Simulation summary

Cu$_{5}$Pt$_{2}$Rh (I4/mmm); r²SCAN+SOC; near-Fermi-level density of states (DOS, window half-width ≈ 0.2 eV): 0.799 states/eV per atom
AsBiSb$_{2}$Sc$_{4}$ (P2/m), -1.2% (001) biaxial strain; PBEsol; lowest optical phonon frequency at Γ (imaginary shown as negative): 65.89 1/cm
BaCl$_{3}$S$_{3}$Sr$_{2}$Tl$_{3}$ (Cm), -1% (001) biaxial strain; M06-2X; calculated bandgap energy: 5.45 eV
Be3MgS2Se2 (R3m); HSE06; electron effective mass m*: 0.38 mₑ